a regular C-C bond near the interface of SiO2 on the polar faces of 4H-SiC (model 4), 1.1 Å into the 4H-SiC from interface 1, the Si face, (0001), of 4H-SiC against SiO2, total charge 0, reaction: C-C + H2O → C-OH + H-C by HISS + transition-state theory with a kT/h prefactor (remark: one path at one site in one model; not checked against measurements) => base-10 logarithm of the zero-point-corrected forward rate in s⁻¹ at 125 °C -32.0, base-10 logarithm of the zero-point-corrected forward rate in s⁻¹ at 400 °C -13.4, log10(k$_{reverse}$ [s⁻¹]) at 125 °C, incl. ZPE -13.9, log10(k$_{reverse}$ [s⁻¹]) at 400 °C, incl. ZPE -2.7